First-principles data

PET-MAD-S 1.6 (machine-learned potential) gives Se1 Zr1 [No. 187] (on the lattice of ZrTe) a lowest Γ-point phonon frequency excluding acoustic modes (imaginary reported as negative) of 147.1 cm^-1.